PBE run on Zr3Ti2Si3 in P63/mcm, W substituting for Zr, 1 in 12 finished: average DOS within approximately ±0.4 eV of the Fermi level = 0.647 states/eV per atom